matlockite-type BaFCl (P4/nmm), (100) surface, 6.6 Å film / GLLB-SC / theoretical bandgap energy: 10.04 eV
Co4HfZrSi4 (C2/m), (010) surface, 3.7 Å film / PET-OMat-S (machine-learned potential) / surface energy per unit area: 2.26 J/m2
ordered Hf₀.₅Zr₀.₅PtSe₄ (C2/m) / optB88-vdW (remark: doubtful: the cell and its end members may not have kept one structure) / mixing enthalpy with respect to P2/m HfPtSe₄ and P2/m ZrPtSe₄: -0.107 meV atom⁻¹
Bi1 Na1 O2 (001) (C2/c), 4.8 Å thick film / hybrid DFT (HSE06) / ionization potential: 5.59 eV
Ge1 Se6 Sn2 (C2/m), 2D sheet, 2 monolayers / PBE+D3 / theoretical bandgap energy: 0.24 eV
ordered Ga₀.₇₅Al₀.₂₅P₀.₅As₀.₅ (P1), substitutional lead on the aluminum site (Pb_Al), 1 in every 4 substituted / DFT (PBEsol) (remark: doubtful) / net spin magnetic moment per cell: 0.408 Bohr magnetons / largest atomic spin magnetic moment: 0.043 Bohr magnetons
wurtzite MgTe (P6₃mc), neutral hydrogen interstitial defect (Hᵢ), supercell of 36 atoms, under tellurium-rich conditions / DFT (PBEsol) (remark: doubtful) / formation enthalpy: 2.07 eV
In1 N3 Sc1 Y1, (010) slab, thickness t ≈ 7 Å (ordered-cell indices), Lu substitution at the outermost Y sites / RPBE / theoretical direct band gap: 1.427 eV